Relaxed structures from a DFT study of a Si dangling bond (backed by two Si and one O) near the interface of HfO2 on Si(001)

They can include metastable forms and reference structures, such as a clean host or a free molecule. Learned potentials proposed many of the starting structures, and made any amorphous part.

A reaction's end (H7Hf39NO90Si104), relaxed in r2SCAN:
241
Lattice="10.8885 0 0 0 10.8885 0 -0.3885 -0.5417 31.6355" pbc="T T T"
O 1.322 9.339 0.154
O 1.189 4.138 0.266
Si 7.633 8.371 0.376
Si 0.156 10.473 0.397
Si 5.352 10.698 0.421
Si 2.404 3.064 0.535
Si 10.867 5.179 0.648
Si 7.442 3.168 0.727
Si 5.826 4.963 0.717
Si 2.386 8.21 0.681
Si 1.233 1.306 1.671
Si 9.32 9.469 1.685
Si 6.529 1.326 1.832
Si 9.3 4.015 1.917
Si 3.97 4.098 1.92
Si 6.691 6.785 1.889
Si 3.922 9.49 1.872
Si 1.136 6.737 1.964
Si 8.007 -0.029 3.102
Si 10.722 2.594 3.138
Si 2.546 0.007 3.168
Si 5.277 8.114 3.221
Si 10.622 8.143 3.193
Si 5.212 2.648 3.273
Si 2.583 5.434 3.267
Si 8.047 5.461 3.288
Si 9.348 1.294 4.533
Si 1.186 4.007 4.524
Si 1.15 9.515 4.512
Si 6.66 9.506 4.52
Si 3.869 1.307 4.62
Si 6.622 4.053 4.564
Si 3.907 6.797 4.617
Si 9.378 6.796 4.647
Si 5.284 -0.051 5.911
Si 10.692 -0.046 5.917
Si 2.519 2.686 5.947
Si 7.997 2.68 5.898
Si 5.264 5.406 5.945
Si 10.753 5.391 5.922
Si 2.512 8.162 5.912
Si 7.981 8.159 5.938
Si 1.154 1.324 7.282
Si 6.632 1.321 7.279
Si 3.895 4.046 7.307
Si 9.359 4.044 7.259
Si 1.198 6.768 7.299
Si 6.628 6.786 7.283
Si 3.902 9.494 7.267
Si 9.345 9.496 7.31
Si 2.542 -0.029 8.613
Si 10.699 2.695 8.639
Si 8.007 5.42 8.61
Si 5.248 8.127 8.634
Si 7.981 -0.032 8.667
Si 5.269 2.676 8.651
Si 2.55 5.414 8.679
Si 10.705 8.121 8.656
Si 3.874 1.317 10.004
Si 9.349 1.348 10.009
Si 1.163 4.043 10.022
Si 6.654 4.068 9.969
Si 9.348 6.749 10.019
Si 3.931 6.768 10.031
Si 1.202 9.498 9.983
Si 6.592 9.484 10.01
Si 10.743 -0.009 11.333
Si 5.218 -0.043 11.37
Si 2.522 2.679 11.38
Si 8.009 2.743 11.352
Si 5.302 5.381 11.367
Si 10.709 5.4 11.406
Si 2.556 8.145 11.353
Si 7.94 8.087 11.351
Si 6.567 1.416 12.626
Si 9.337 9.5 12.587
Si 3.918 4.026 12.712
Si 1.234 6.769 12.715
Si 1.171 1.333 12.784
Si 9.357 4.053 12.809
Si 6.63 6.711 12.787
Si 3.874 9.478 12.776
Si 7.97 0.042 13.826
Si 10.687 8.153 13.944
Si 5.232 2.676 14.116
Si 2.646 5.422 14.088
Si 5.22 8.058 14.104
Si 2.525 -0.022 14.159
Si -0.147 2.709 14.199
Si 7.985 5.366 14.221
Si 6.668 9.55 15.127
Si 9.173 1.323 15.356
Si 9.505 6.776 15.422
Si 1.107 9.446 15.399
Si 1.33 4.121 15.535
Si 3.935 1.276 15.551
Si 6.548 3.984 15.584
Si 3.94 6.725 15.625
H 9.687 4.134 16.256
Si 8.119 8.336 16.425
Si 10.312 -0.28 16.549
Si 2.05 7.704 16.637
Si 5.514 -0.08 16.711
Si 0.437 5.962 16.779
Si 7.644 2.351 16.902
Si 2.919 2.95 16.89
N 9.169 3.818 17.07
Si 5.144 5.187 17.094
O 6.589 1.026 17.232
O 9.177 9.482 17.199
O 7 7.627 17.329
H 8.774 4.652 17.503
O 4.037 4.002 17.582
H 9.841 3.413 17.723
O 4.973 9.83 17.944
O 10.59 0.427 18.017
H 2.254 8.167 18.026
O 2.354 2.314 18.288
H 7.723 2.658 18.338
O 0.133 5.575 18.328
O 5.753 5.732 18.521
Hf 5.977 7.984 19.019
Hf 9.223 10.231 19.298
O 7.714 8.978 19.402
Hf 0.997 1.396 19.464
O 1.674 10.294 19.543
O 3.914 7.867 19.585
O 10.58 2.88 19.692
Hf 3.681 9.987 19.693
O 8.596 6.139 19.81
O 8.083 0.885 19.903
O 4.325 1.053 19.923
Hf 10.165 4.903 20.012
O 5.97 2.998 20.086
Hf 3.935 3.164 20.199
O 10.111 8.755 20.308
Hf 6.841 4.948 20.446
O 2.483 4.555 20.494
O 5.488 9.722 20.619
O 8.538 3.793 20.673
O 6.533 7.109 20.732
O 10.488 0.396 20.773
Hf 6.239 0.895 20.777
O 4.821 5.06 21.048
O 2.082 1.969 21.07
Hf 3.339 6.612 21.138
Hf 8.381 7.857 21.167
Hf 9.204 2.014 21.379
Hf 0.864 9.586 21.474
O 0.382 5.285 21.587
O 1.524 7.655 21.584
O 2.957 10.065 21.632
O 7.627 9.886 21.887
O 7.32 1.936 22.191
O 4.021 2.894 22.245
Hf 1.696 3.806 22.31
O 4.435 7.661 22.328
O 9.155 6.355 22.397
O -0.204 2.82 22.536
O 6.911 4.945 22.493
O 5.243 0.477 22.643
Hf 3.196 0.862 22.745
Hf 5.7 9.114 22.753
O 3.049 5.443 22.945
O 10.197 8.748 22.863
Hf 0.176 6.782 23.017
Hf 5.025 4.535 23.22
O 7.421 7.959 23.243
O 1.085 -0.233 23.255
O 9.228 0.77 23.398
O 2.047 2.254 23.699
Hf 8.625 9.758 23.719
Hf 7.85 6.013 24.013
Hf 0.209 1.484 24.088
Hf 6.791 1.49 24.101
O 0.88 5.046 24.08
O 5.986 3.246 24.396
O 1.65 7.736 24.354
O 6.678 10.356 24.428
O 3.312 -0.253 24.494
O 5.743 5.992 24.515
O 9.941 6.661 24.839
O 4.975 8.589 24.756
Hf 2.63 5.997 24.964
O 3.674 4.245 25.098
O 8.557 4.424 25.216
Hf 1.666 9.584 25.273
O 0.251 2.865 25.54
O 5.14 1.335 25.599
O 8.866 9.621 25.709
O 0.731 0.407 25.793
O 8.004 1.518 25.768
Hf 10.528 4.812 25.776
O 7.665 7.049 25.839
Hf 4.791 10.274 25.899
Hf 5.689 7.257 26.098
Hf 4.393 2.995 26.411
O 3.677 6.838 26.499
O 1.423 5.672 26.562
Hf 9.418 7.779 26.578
O 0.355 8.718 26.732
O 3.059 9.494 26.79
Hf 7.812 3.291 26.853
O 5.952 4.186 26.897
O 6.237 9.198 27.053
Hf 8.02 -0.133 27.318
O 2.518 2.697 27.344
Hf 0.489 1.832 27.362
O 9.789 3.39 27.363
O 9.902 5.999 27.516
O 4.506 0.323 27.944
O 9.829 0.503 27.866
O 7.107 1.7 28.024
Hf 2.358 6.678 28.134
O 6.134 6.731 28.111
O 8.908 8.904 28.22
O 1.444 0.227 28.551
O 7.838 4.324 28.746
O 3.692 5.288 28.683
Hf -0.06 9.728 28.695
O 4.744 2.95 28.766
Hf 3.131 9.938 28.817
Hf 5.871 4.889 28.883
Hf 10.107 4.633 29.026
O 1.646 8.472 29.006
O 0.544 2.981 29.094
O 6.941 -0.447 29.195
Hf 2.519 3.623 29.159
O 1.217 5.375 29.193
O 4.372 8.425 29.229
Hf 6.359 8.477 29.18
Hf 5.647 1.166 29.283
O 7.486 7.349 30.485
O 10.211 10.248 30.517
O 4.42 -0.048 30.638
O 2.785 2.424 30.74
O 5.367 4.86 30.797
H 7.261 2.29 30.881
O 9.773 5.121 30.916
H 2.652 6.99 31.161
O 6.079 9.006 31.57

A reaction's end (H7Hf39NO90Si104), relaxed in r2SCAN:
241
Lattice="10.8885 0 0 0 10.8885 0 -0.3885 -0.5417 31.6355" pbc="T T T"
O 1.321 9.342 0.153
O 1.191 4.143 0.263
Si 7.637 8.372 0.377
Si 0.155 10.475 0.398
Si 5.356 10.7 0.42
Si 2.404 3.067 0.533
Si 10.869 5.184 0.646
Si 7.439 3.174 0.722
Si 5.821 4.967 0.722
Si 2.386 8.212 0.675
Si 1.233 1.308 1.667
Si 9.321 9.47 1.684
Si 6.532 1.329 1.827
Si 9.3 4.018 1.911
Si 3.968 4.098 1.92
Si 6.692 6.788 1.888
Si 3.923 9.492 1.867
Si 1.138 6.741 1.961
Si 8.008 -0.026 3.096
Si 10.722 2.596 3.131
Si 2.547 0.009 3.162
Si 5.277 8.117 3.216
Si 10.623 8.145 3.188
Si 5.213 2.649 3.268
Si 2.582 5.436 3.262
Si 8.049 5.463 3.282
Si 9.35 1.296 4.524
Si 1.185 4.009 4.516
Si 1.151 9.518 4.504
Si 6.66 9.51 4.512
Si 3.869 1.308 4.613
Si 6.622 4.056 4.556
Si 3.907 6.799 4.609
Si 9.378 6.798 4.64
Si 5.285 -0.049 5.902
Si 10.693 -0.043 5.906
Si 2.519 2.688 5.936
Si 7.999 2.681 5.885
Si 5.264 5.409 5.935
Si 10.752 5.393 5.912
Si 2.512 8.163 5.902
Si 7.981 8.162 5.928
Si 9.358 4.044 7.244
Si 1.155 1.325 7.271
Si 6.635 1.325 7.267
Si 3.895 4.049 7.295
Si 1.197 6.77 7.287
Si 6.626 6.789 7.271
Si 3.902 9.495 7.254
Si 9.345 9.499 7.297
Si 2.542 -0.03 8.598
Si 5.271 2.681 8.635
Si 10.7 2.697 8.624
Si 8.005 5.419 8.59
Si 5.245 8.13 8.621
Si 10.705 8.124 8.641
Si 7.982 -0.029 8.654
Si 2.55 5.417 8.665
Si 3.879 1.317 9.98
Si 9.352 1.35 9.993
Si 1.164 4.045 10.007
Si 6.649 4.077 9.954
Si 9.346 6.748 9.994
Si 3.926 6.774 10.018
Si 1.205 9.497 9.969
Si 6.59 9.488 9.993
Si 10.748 -0.01 11.314
Si 8.009 2.75 11.326
Si 2.553 8.146 11.348
Si 7.934 8.08 11.323
Si 5.215 -0.04 11.354
Si 2.528 2.674 11.353
Si 5.294 5.392 11.354
Si 10.711 5.411 11.383
Si 9.343 9.48 12.548
Si 6.567 1.425 12.599
Si 3.909 4.029 12.688
Si 1.23 6.769 12.711
Si 1.19 1.327 12.759
Si 9.354 4.066 12.774
Si 6.62 6.724 12.774
Si 3.873 9.483 12.769
Si 7.972 0.023 13.763
Si 10.674 8.149 13.937
Si -0.123 2.733 14.134
Si 5.236 2.693 14.089
Si 2.632 5.406 14.08
Si 5.213 8.072 14.11
Si 2.529 -0.027 14.165
Si 7.982 5.377 14.185
Si 6.666 9.587 15.123
Si 9.243 1.306 15.224
Si 9.465 6.774 15.401
Si 1.103 9.433 15.405
Si 3.944 1.302 15.539
Si 6.538 4.03 15.549
Si 1.3 4.09 15.516
Si 3.913 6.725 15.613
Si 8.115 8.373 16.414
Si 10.324 -0.257 16.544
Si 7.661 2.289 16.646
Si 1.986 7.64 16.63
Si 5.534 -0.023 16.719
Si 0.348 5.885 16.712
Si 2.908 2.954 16.887
Si 5.119 5.213 17.097
O 6.633 1.108 17.237
O 9.176 9.516 17.192
O 6.988 7.71 17.343
H 8.337 5.129 17.386
H 8.045 5.807 17.485
O 4.017 4.019 17.566
O 10.592 0.461 18.012
N 8.514 2.979 17.961
H 2.186 8.074 18.031
O 5.004 9.909 17.967
H 9.373 2.506 18.206
O 0.051 5.467 18.247
O 2.365 2.284 18.278
O 5.7 5.795 18.52
H 7.934 2.948 18.797
Hf 5.971 8.001 19.048
Hf 9.25 10.228 19.303
O 7.722 9 19.44
Hf 1.033 1.381 19.485
O 1.68 10.282 19.542
O 3.9 7.892 19.588
Hf 3.685 10 19.706
O 10.615 2.823 19.832
O 8.112 0.887 19.921
Hf 10.13 4.843 19.945
O 8.608 6.161 19.901
O 4.389 1.051 19.978
O 6.028 3.058 19.998
Hf 4.007 3.164 20.234
O 10.125 8.742 20.301
O 2.513 4.537 20.496
Hf 6.853 4.963 20.488
O 5.48 9.684 20.642
O 8.538 3.781 20.742
O 10.506 0.367 20.795
Hf 6.29 0.795 20.834
O 6.53 7.123 20.752
O 2.12 1.955 21.088
O 4.836 5.06 21.078
Hf 3.337 6.605 21.137
Hf 8.4 7.848 21.177
Hf 9.226 1.997 21.439
O 0.347 5.272 21.531
Hf 0.865 9.575 21.491
O 1.524 7.638 21.588
O 2.953 10.067 21.64
O 7.572 9.962 21.922
O 7.306 1.928 22.215
O 4.106 2.862 22.258
Hf 1.669 3.808 22.282
O 4.419 7.645 22.344
O 9.142 6.356 22.447
O 6.908 4.943 22.527
O -0.2 2.825 22.587
O 5.248 0.434 22.685
Hf 3.213 0.861 22.755
O 10.17 8.742 22.84
Hf 5.684 9.092 22.795
O 3.037 5.424 22.94
Hf 0.163 6.762 23.003
Hf 5.023 4.533 23.25
O 7.424 7.982 23.244
O 1.085 -0.253 23.28
O 9.258 0.771 23.401
O 2.066 2.264 23.69
Hf 8.618 9.771 23.729
Hf 7.849 6.021 24.04
Hf 0.239 1.48 24.111
Hf 6.768 1.495 24.125
O 0.866 5.047 24.062
O 1.64 7.737 24.348
O 5.998 3.264 24.449
O 3.312 -0.26 24.506
O 5.739 6.006 24.53
O 6.684 10.362 24.491
O 4.971 8.591 24.772
O 9.949 6.666 24.854
Hf 2.621 6.003 24.956
O 3.674 4.255 25.104
O 8.558 4.433 25.226
Hf 1.671 9.579 25.281
O 5.115 1.345 25.601
O 0.274 2.869 25.557
O 8.894 9.629 25.71
O 0.748 0.405 25.817
O 8.01 1.528 25.766
Hf 10.53 4.811 25.779
O 7.662 7.068 25.85
Hf 4.792 10.282 25.917
Hf 5.684 7.258 26.12
Hf 4.395 3.012 26.422
O 3.666 6.843 26.495
O 1.42 5.671 26.555
Hf 9.427 7.78 26.583
O 0.367 8.709 26.747
O 3.064 9.492 26.804
Hf 7.808 3.298 26.855
O 5.952 4.207 26.911
O 6.236 9.199 27.068
Hf 8.022 -0.13 27.314
Hf 0.493 1.835 27.378
O 2.523 2.707 27.356
O 9.784 3.389 27.365
O 9.901 5.999 27.52
O 9.829 0.507 27.871
O 4.507 0.329 27.951
O 7.098 1.703 28.012
Hf 2.35 6.685 28.131
O 6.133 6.738 28.125
O 8.909 8.911 28.22
O 1.445 0.232 28.566
O 3.689 5.298 28.681
Hf -0.059 9.732 28.701
O 4.749 2.96 28.776
O 7.839 4.325 28.755
Hf 3.133 9.941 28.829
Hf 5.873 4.897 28.896
Hf 10.102 4.635 29.029
O 1.649 8.476 29.018
O 0.543 2.988 29.102
O 6.949 -0.436 29.201
Hf 2.52 3.634 29.166
O 1.213 5.382 29.189
O 4.378 8.434 29.24
Hf 6.364 8.488 29.19
Hf 5.65 1.173 29.288
O 7.492 7.349 30.487
O 10.206 10.25 30.519
O 4.422 -0.043 30.64
O 2.787 2.426 30.739
O 5.351 4.871 30.805
H 7.256 2.298 30.874
O 9.773 5.129 30.918
H 2.65 6.992 31.156
O 6.085 9.009 31.568

A reaction's end (H7Hf39NO90Si104), relaxed in r2SCAN:
241
Lattice="10.8885 0 0 0 10.8885 0 -0.3885 -0.5417 31.6355" pbc="T T T"
O 1.322 9.339 0.154
O 1.189 4.138 0.266
Si 7.633 8.371 0.376
Si 0.156 10.473 0.397
Si 5.352 10.698 0.421
Si 2.404 3.064 0.535
Si 10.867 5.18 0.648
Si 7.442 3.168 0.727
Si 5.826 4.964 0.717
Si 2.386 8.21 0.681
Si 1.233 1.306 1.671
Si 9.32 9.469 1.685
Si 6.53 1.326 1.832
Si 9.3 4.015 1.917
Si 3.97 4.098 1.92
Si 6.692 6.785 1.889
Si 3.922 9.49 1.872
Si 1.137 6.737 1.964
Si 8.007 -0.029 3.102
Si 10.722 2.593 3.139
Si 2.546 0.007 3.168
Si 5.277 8.114 3.221
Si 10.622 8.143 3.193
Si 5.212 2.648 3.273
Si 2.583 5.434 3.267
Si 8.047 5.461 3.288
Si 9.348 1.294 4.533
Si 1.186 4.007 4.524
Si 1.15 9.515 4.512
Si 6.66 9.506 4.52
Si 3.869 1.307 4.62
Si 6.622 4.053 4.564
Si 3.907 6.796 4.617
Si 9.378 6.796 4.647
Si 5.284 -0.051 5.911
Si 10.692 -0.046 5.917
Si 2.519 2.686 5.947
Si 7.997 2.68 5.898
Si 5.264 5.406 5.945
Si 10.753 5.391 5.922
Si 2.512 8.162 5.912
Si 7.982 8.159 5.938
Si 1.154 1.324 7.282
Si 6.632 1.321 7.279
Si 3.895 4.046 7.307
Si 9.359 4.044 7.259
Si 1.198 6.768 7.299
Si 6.628 6.786 7.283
Si 3.902 9.494 7.267
Si 9.345 9.496 7.31
Si 2.542 -0.029 8.613
Si 10.699 2.695 8.639
Si 8.007 5.42 8.61
Si 5.248 8.127 8.634
Si 7.981 -0.032 8.667
Si 5.269 2.676 8.651
Si 2.55 5.414 8.679
Si 10.705 8.121 8.656
Si 3.874 1.317 10.003
Si 9.349 1.348 10.009
Si 1.163 4.043 10.022
Si 6.654 4.068 9.969
Si 9.348 6.749 10.019
Si 3.931 6.768 10.031
Si 1.202 9.498 9.983
Si 6.592 9.484 10.01
Si 10.743 -0.009 11.332
Si 5.218 -0.043 11.37
Si 2.522 2.678 11.38
Si 8.009 2.743 11.352
Si 5.301 5.381 11.367
Si 10.709 5.4 11.406
Si 2.556 8.145 11.353
Si 7.94 8.087 11.351
Si 6.567 1.416 12.626
Si 9.337 9.5 12.587
Si 3.918 4.026 12.711
Si 1.235 6.769 12.715
Si 1.172 1.333 12.784
Si 9.357 4.053 12.809
Si 6.63 6.711 12.787
Si 3.874 9.478 12.776
Si 7.97 0.042 13.826
Si 10.687 8.152 13.944
Si 5.232 2.676 14.115
Si 2.646 5.422 14.088
Si 5.22 8.058 14.105
Si 2.526 -0.023 14.159
Si -0.147 2.708 14.198
Si 7.984 5.366 14.221
Si 6.668 9.55 15.128
Si 9.173 1.323 15.356
Si 9.505 6.776 15.422
Si 1.107 9.446 15.399
Si 1.33 4.12 15.534
Si 3.936 1.276 15.551
Si 6.548 3.985 15.583
Si 3.94 6.725 15.625
H 9.687 4.132 16.253
Si 8.119 8.336 16.425
Si 10.312 -0.28 16.549
Si 2.05 7.704 16.637
Si 5.515 -0.08 16.712
Si 0.437 5.961 16.778
Si 7.645 2.352 16.902
Si 2.919 2.95 16.89
N 9.17 3.817 17.069
Si 5.143 5.187 17.095
O 6.59 1.026 17.232
O 9.178 9.482 17.199
O 7.001 7.626 17.329
H 8.777 4.652 17.502
O 4.037 4.001 17.583
H 9.843 3.412 17.721
O 4.973 9.83 17.944
O 10.59 0.427 18.017
H 2.253 8.166 18.027
O 2.353 2.313 18.286
H 7.722 2.661 18.337
O 0.133 5.574 18.327
O 5.753 5.732 18.521
Hf 5.977 7.985 19.019
Hf 9.223 10.231 19.298
O 7.713 8.978 19.402
Hf 0.997 1.396 19.464
O 1.674 10.294 19.543
O 3.914 7.867 19.585
O 10.58 2.88 19.692
Hf 3.681 9.987 19.693
O 8.596 6.139 19.811
O 8.083 0.886 19.902
O 4.325 1.054 19.922
Hf 10.165 4.903 20.012
O 5.97 2.998 20.087
Hf 3.936 3.164 20.2
O 10.111 8.755 20.308
Hf 6.841 4.948 20.446
O 2.483 4.556 20.493
O 5.488 9.722 20.619
O 8.539 3.793 20.673
O 6.533 7.11 20.732
O 10.488 0.396 20.773
Hf 6.239 0.895 20.777
O 4.821 5.06 21.048
O 2.083 1.969 21.069
Hf 3.339 6.613 21.138
Hf 8.381 7.858 21.167
Hf 9.204 2.014 21.38
Hf 0.864 9.586 21.474
O 0.382 5.286 21.587
O 1.524 7.655 21.584
O 2.957 10.065 21.632
O 7.627 9.886 21.887
O 7.32 1.937 22.191
O 4.021 2.894 22.245
Hf 1.696 3.806 22.31
O 4.435 7.661 22.328
O 9.155 6.356 22.397
O -0.204 2.82 22.535
O 6.911 4.945 22.493
O 5.243 0.478 22.643
Hf 3.196 0.862 22.746
Hf 5.7 9.114 22.753
O 3.049 5.444 22.945
O 10.197 8.748 22.863
Hf 0.176 6.782 23.017
Hf 5.026 4.536 23.22
O 7.421 7.96 23.243
O 1.085 -0.232 23.255
O 9.228 0.771 23.398
O 2.047 2.255 23.699
Hf 8.625 9.758 23.719
Hf 7.85 6.014 24.014
Hf 0.209 1.484 24.088
Hf 6.791 1.49 24.101
O 0.879 5.047 24.08
O 5.986 3.247 24.396
O 1.65 7.736 24.354
O 6.677 10.357 24.429
O 3.311 -0.253 24.494
O 5.743 5.992 24.515
O 9.94 6.662 24.839
O 4.975 8.59 24.756
Hf 2.63 5.997 24.964
O 3.674 4.245 25.098
O 8.557 4.424 25.216
Hf 1.666 9.584 25.273
O 0.251 2.866 25.54
O 5.14 1.336 25.599
O 8.866 9.622 25.71
O 0.731 0.407 25.793
O 8.004 1.518 25.768
Hf 10.528 4.812 25.776
O 7.664 7.049 25.84
Hf 4.791 10.274 25.899
Hf 5.689 7.257 26.098
Hf 4.392 2.995 26.411
O 3.676 6.838 26.499
O 1.423 5.672 26.562
Hf 9.418 7.779 26.578
O 0.355 8.718 26.732
O 3.06 9.494 26.79
Hf 7.812 3.291 26.853
O 5.952 4.186 26.897
O 6.237 9.198 27.053
Hf 8.02 -0.133 27.318
O 2.518 2.697 27.344
Hf 0.489 1.832 27.362
O 9.788 3.39 27.363
O 9.902 6 27.516
O 4.506 0.323 27.944
O 9.829 0.503 27.867
O 7.107 1.701 28.024
Hf 2.357 6.679 28.134
O 6.133 6.731 28.112
O 8.908 8.905 28.22
O 1.444 0.227 28.551
O 7.838 4.325 28.746
O 3.692 5.288 28.683
Hf -0.06 9.728 28.695
O 4.744 2.95 28.767
Hf 3.131 9.938 28.817
Hf 5.871 4.889 28.883
Hf 10.107 4.633 29.026
O 1.646 8.472 29.006
O 0.544 2.981 29.094
O 6.941 -0.447 29.196
Hf 2.519 3.623 29.159
O 1.217 5.375 29.193
O 4.372 8.426 29.229
Hf 6.359 8.477 29.18
Hf 5.647 1.166 29.283
O 7.486 7.349 30.485
O 10.211 10.247 30.517
O 4.42 -0.047 30.638
O 2.785 2.424 30.74
O 5.366 4.861 30.797
H 7.26 2.291 30.881
O 9.772 5.121 30.916
H 2.651 6.99 31.161
O 6.079 9.006 31.57

A reaction's end (H7Hf39NO90Si104), relaxed in r2SCAN:
241
Lattice="10.8885 0 0 0 10.8885 0 -0.3885 -0.5417 31.6355" pbc="T T T"
O 1.323 9.339 0.154
O 1.189 4.138 0.267
Si 7.634 8.371 0.376
Si 0.157 10.473 0.397
Si 5.353 10.698 0.421
Si 2.404 3.065 0.535
Si 10.867 5.18 0.648
Si 7.442 3.168 0.728
Si 5.826 4.964 0.717
Si 2.386 8.21 0.681
Si 1.233 1.306 1.671
Si 9.32 9.469 1.685
Si 6.53 1.326 1.832
Si 9.3 4.016 1.917
Si 3.97 4.098 1.92
Si 6.692 6.785 1.889
Si 3.922 9.49 1.872
Si 1.137 6.737 1.964
Si 8.007 -0.029 3.102
Si 10.722 2.594 3.139
Si 2.546 0.007 3.168
Si 5.277 8.114 3.221
Si 10.622 8.143 3.193
Si 5.212 2.648 3.273
Si 2.583 5.434 3.267
Si 8.047 5.461 3.288
Si 9.348 1.294 4.534
Si 1.186 4.007 4.524
Si 1.15 9.515 4.512
Si 6.66 9.506 4.52
Si 3.869 1.307 4.62
Si 6.622 4.053 4.564
Si 3.907 6.797 4.618
Si 9.378 6.796 4.647
Si 5.284 -0.051 5.911
Si 10.692 -0.046 5.917
Si 2.519 2.686 5.947
Si 7.997 2.68 5.898
Si 5.264 5.406 5.946
Si 10.753 5.391 5.922
Si 2.512 8.162 5.912
Si 7.982 8.159 5.939
Si 1.154 1.324 7.283
Si 6.632 1.321 7.28
Si 3.895 4.046 7.307
Si 9.359 4.044 7.259
Si 1.198 6.768 7.299
Si 6.628 6.786 7.283
Si 3.902 9.494 7.267
Si 9.345 9.496 7.31
Si 2.541 -0.029 8.613
Si 10.699 2.695 8.639
Si 8.007 5.42 8.61
Si 5.248 8.127 8.634
Si 7.981 -0.032 8.668
Si 5.268 2.676 8.651
Si 2.55 5.414 8.679
Si 10.705 8.121 8.657
Si 3.874 1.317 10.004
Si 9.349 1.348 10.009
Si 1.163 4.043 10.023
Si 6.654 4.068 9.969
Si 9.348 6.749 10.02
Si 3.931 6.768 10.031
Si 1.202 9.498 9.983
Si 6.592 9.484 10.01
Si 10.742 -0.009 11.332
Si 5.218 -0.043 11.37
Si 2.522 2.679 11.381
Si 8.009 2.743 11.352
Si 5.301 5.382 11.367
Si 10.709 5.4 11.407
Si 2.556 8.146 11.354
Si 7.94 8.087 11.352
Si 6.567 1.416 12.626
Si 9.337 9.5 12.587
Si 3.918 4.027 12.712
Si 1.234 6.769 12.715
Si 1.171 1.333 12.785
Si 9.357 4.053 12.809
Si 6.63 6.711 12.787
Si 3.874 9.478 12.776
Si 7.97 0.042 13.826
Si 10.687 8.153 13.944
Si 5.232 2.676 14.116
Si 2.646 5.422 14.088
Si 5.22 8.058 14.105
Si 2.525 -0.022 14.16
Si -0.148 2.708 14.199
Si 7.984 5.366 14.221
Si 6.668 9.55 15.128
Si 9.172 1.323 15.357
Si 9.504 6.776 15.422
Si 1.107 9.446 15.4
Si 1.33 4.121 15.534
Si 3.935 1.276 15.55
Si 6.548 3.985 15.583
Si 3.939 6.725 15.625
H 9.685 4.131 16.253
Si 8.119 8.336 16.425
Si 10.312 -0.28 16.55
Si 2.05 7.703 16.637
Si 5.514 -0.08 16.711
Si 0.436 5.961 16.778
Si 7.644 2.352 16.903
Si 2.918 2.95 16.89
N 9.168 3.817 17.069
Si 5.143 5.187 17.094
O 6.589 1.026 17.233
O 9.177 9.482 17.199
O 7 7.627 17.329
H 8.776 4.652 17.501
O 4.036 4.001 17.583
H 9.841 3.412 17.722
O 4.972 9.83 17.944
O 10.589 0.427 18.017
H 2.253 8.165 18.027
O 2.352 2.312 18.285
H 7.721 2.662 18.338
O 0.132 5.573 18.327
O 5.752 5.733 18.52
Hf 5.977 7.984 19.019
Hf 9.223 10.231 19.299
O 7.713 8.978 19.402
Hf 0.997 1.396 19.464
O 1.674 10.293 19.542
O 3.914 7.867 19.585
O 10.58 2.88 19.693
Hf 3.68 9.987 19.693
O 8.595 6.138 19.81
O 8.083 0.885 19.903
O 4.325 1.054 19.922
Hf 10.164 4.902 20.012
O 5.97 2.998 20.086
Hf 3.936 3.164 20.2
O 10.111 8.755 20.308
Hf 6.841 4.947 20.447
O 2.483 4.556 20.493
O 5.488 9.722 20.619
O 8.539 3.792 20.674
O 6.533 7.109 20.731
O 10.488 0.396 20.774
Hf 6.239 0.895 20.777
O 4.821 5.059 21.048
O 2.083 1.969 21.069
Hf 3.339 6.612 21.138
Hf 8.38 7.857 21.167
Hf 9.204 2.013 21.38
Hf 0.864 9.586 21.475
O 0.382 5.285 21.587
O 1.525 7.655 21.584
O 2.957 10.065 21.632
O 7.627 9.886 21.887
O 7.32 1.936 22.191
O 4.022 2.894 22.245
Hf 1.696 3.806 22.31
O 4.435 7.661 22.328
O 9.155 6.356 22.396
O -0.204 2.82 22.536
O 6.912 4.944 22.493
O 5.243 0.477 22.643
Hf 3.196 0.862 22.746
Hf 5.7 9.114 22.753
O 3.05 5.443 22.945
O 10.197 8.748 22.863
Hf 0.176 6.782 23.017
Hf 5.026 4.535 23.22
O 7.422 7.959 23.243
O 1.086 -0.233 23.255
O 9.228 0.771 23.399
O 2.047 2.254 23.699
Hf 8.625 9.758 23.719
Hf 7.851 6.013 24.013
Hf 0.21 1.484 24.088
Hf 6.792 1.49 24.101
O 0.88 5.046 24.08
O 5.986 3.246 24.396
O 1.65 7.736 24.354
O 6.678 10.356 24.429
O 3.312 -0.253 24.494
O 5.744 5.991 24.515
O 9.941 6.661 24.839
O 4.975 8.589 24.756
Hf 2.631 5.997 24.964
O 3.674 4.245 25.098
O 8.557 4.424 25.216
Hf 1.666 9.584 25.272
O 0.251 2.865 25.54
O 5.141 1.335 25.6
O 8.866 9.621 25.709
O 0.731 0.407 25.793
O 8.004 1.518 25.769
Hf 10.528 4.812 25.776
O 7.665 7.049 25.839
Hf 4.792 10.273 25.899
Hf 5.689 7.256 26.098
Hf 4.393 2.995 26.41
O 3.677 6.838 26.499
O 1.423 5.671 26.562
Hf 9.418 7.778 26.578
O 0.355 8.718 26.732
O 3.06 9.494 26.79
Hf 7.812 3.291 26.853
O 5.952 4.186 26.897
O 6.238 9.198 27.053
Hf 8.02 -0.133 27.317
O 2.519 2.697 27.344
Hf 0.49 1.832 27.362
O 9.789 3.39 27.363
O 9.902 6 27.516
O 4.506 0.322 27.944
O 9.83 0.503 27.866
O 7.107 1.701 28.024
Hf 2.357 6.678 28.134
O 6.134 6.731 28.112
O 8.908 8.904 28.22
O 1.444 0.227 28.552
O 7.838 4.324 28.746
O 3.692 5.288 28.683
Hf -0.06 9.727 28.694
O 4.744 2.95 28.767
Hf 3.131 9.938 28.817
Hf 5.871 4.889 28.883
Hf 10.108 4.633 29.026
O 1.646 8.471 29.006
O 0.544 2.981 29.094
O 6.942 -0.447 29.196
Hf 2.519 3.623 29.158
O 1.217 5.375 29.193
O 4.373 8.425 29.23
Hf 6.36 8.477 29.18
Hf 5.647 1.166 29.283
O 7.487 7.349 30.485
O 10.211 10.247 30.517
O 4.42 -0.048 30.638
O 2.785 2.424 30.74
O 5.367 4.861 30.797
H 7.261 2.29 30.881
O 9.773 5.121 30.916
H 2.652 6.99 31.161
O 6.079 9.006 31.57
